[rev-vdW-DF2//r2SCAN+rVV10] otherwise H-covered Si(001)-2×1, with one Ge atom just under the site, reaction SiHCl3(g) → SiHCl2* + Cl* (dissociative adsorption) at the two atoms of one dimer (bare Si and bare Si), 2.36 nm² cell (remark: not checked against measurements): E_ads of the unreacted molecule (negative = bound) = -0.35 eV, reaction energy ΔE, separated reactants → product = -2.26 eV
[RPBE//r2SCAN+rVV10] α-quartz SiO2(0001) with 9.7 geminal silanols per nm², etch step (*O)2SiF2 + H2O(g) → (*O)SiF2(OH) + *OH (H2O breaking the Si-O back bond), 1.44 nm² cell (remark: not checked against measurements): adsorption energy E_ads prior to reaction, with negative values for exothermic adsorption = -0.36 eV, ΔE_rxn (separated reactants → product) = 0.24 eV
[RPBE//r2SCAN+rVV10] 4H-SiC(000-1) with single-bilayer steps and hydrogen passivation everywhere but the reaction site, reaction SiH2(g) + CH3* → CH2(SiH3)* (insertion in a surface bond) at a surface Si atom at a step's edge, neighbouring Si site occupied by H, cell area 2.62 nm² (remark: not checked against measurements; a structure isn't fully relaxed): E_ads of the unreacted molecule (negative = bound) = -0.14 eV, reaction energy ΔE, separated reactants → product = -2.02 eV
[RPBE//r2SCAN+rVV10] Si(100)-2×1 with the dangling bond of every dimer atom saturated by one H, etch step (*Si)2(*SiH)SiH + HCl(g) → (*Si)2SiHCl + *SiH2 (HCl breaking the Si-Si dimer bond; biaxially strained by +2%), in-plane cell area of 1.23 nm² (remark: not checked against measurements): adsorption energy ΔE_ads of the unreacted species (more negative = more strongly bound) = 0.06 eV, ΔE (separated reactants → product) = -0.49 eV
[r2SCAN+rVV10] fluorinated monoclinic ZrO2(-111), with 18.0 F per nm², etch step HCl(g) → Cl (on 1 Zr) + H (on 1 O) (HCl splitting its H-Cl bond, starting over Zr and O), in-plane cell area of 1.33 nm² (remark: not checked against measurements; the surface is metastable, as it has a lower form): adsorption energy ΔE_ads of the unreacted species (more negative = more strongly bound) = -0.39 eV, ΔE (separated reactants → product) = 0.49 eV
[r2SCAN+rVV10] GaN(0001)-(2×2):H with N adatoms, reaction Al(CH3)3(g) + H* → Al(CH3)2* + CH4(g) (exchange with a surface group; the molecule's C atom bonds to the surface group's H atom, and the rest of the molecule stays on the surface) at a surface N adatom, surface supercell of 1.05 nm² (remark: not checked against measurements): E_ads of the unreacted molecule (negative = bound) = -1.04 eV, E_rxn (separated products vs. separated reactants) = -1.28 eV, E(adsorbed products) − E(separated reactants), before desorption = -1.55 eV, energy of desorption of the gaseous product = 0.27 eV
[rev-vdW-DF2//r2SCAN+rVV10] clean RuAl(110) slab, etch step CHF3(g) → CHF2 (on 2 Ru) + F (on 1 Al and 1 Ru) (CHF3 breaking its C-F bond), cell area 1.00 nm² (remark: not checked against measurements; its electronic state is in doubt; r2SCAN+rVV10's magnetism here may be an artefact): adsorption energy E_ads prior to reaction, with negative values for exothermic adsorption = -0.19 eV, ΔE_rxn (separated reactants → product) = -1.01 eV
[RPBE//r2SCAN+rVV10] H-capped GaP(001)-2×2, reaction CH3(g) + H* → CH4(g) (abstraction by a radical) at a surface P atom, a single H on every dimer, surface cell of 1.18 nm² (remark: not checked against measurements): E_ads of the unreacted molecule (negative = bound) = 0.01 eV, E_rxn (separated products vs. separated reactants) = -1.41 eV, E(adsorbed products) − E(separated reactants), before desorption = -1.27 eV, energy of desorption of the gaseous product = -0.14 eV
[r2SCAN+rVV10] AlN(0001), with three F for every four top Al atoms, etch step *AlF2 + HCl(g) → *AlF2-Cl + H (on 1 N) (HCl splitting its H-Cl bond), cell area 1.00 nm² (remark: not checked against measurements; the polar slab has an unscreened field): adsorption energy E_ads prior to reaction, with negative values for exothermic adsorption = -1.29 eV
[HSE06-D3(BJ)//r2SCAN+rVV10] otherwise H-passivated Ge(001)-2×1 surface, reaction SiH3CH3(g) → SiH2CH3* + H* (dissociative adsorption) at the two atoms of one dimer (bare Ge and bare Ge), surface supercell of 2.56 nm² (remark: not checked against measurements): E_ads of the unreacted molecule (negative = bound) = -0.60 eV, reaction energy ΔE, separated reactants → product = -1.86 eV
[r2SCAN+rVV10] clean (10-10) surface of InN, reaction H2O(g) → OH* + H* (dissociative adsorption; OH goes to the In atom and H to the N atom) at two bonded surface atoms (bare In and bare N), surface supercell of 1.61 nm² (remark: not checked against measurements): E_ads of the unreacted molecule (negative = bound) = -0.87 eV, reaction energy ΔE, separated reactants → product = -2.28 eV
[RPBE//r2SCAN+rVV10] amorphous HfOF2, ligand transfer F* + Hhfac → hfac* + HF, which hands hfac to a top Hf atom (originally bonded to 6 F), 1.39 nm² cell (remark: not checked against measurements; one site of one small amorphous model): adsorption energy E_ads prior to reaction, with negative values for exothermic adsorption = -0.01 eV, reaction energy at infinite separation of both reactants and products = 0.78 eV, energy of the adsorbed products relative to the separated reactants, before desorption = 1.00 eV, ΔE_des of the gaseous product = -0.22 eV, energy change of reaction at infinite separation of reactants and products, using the lowest-energy form of the surface found = 0.37 eV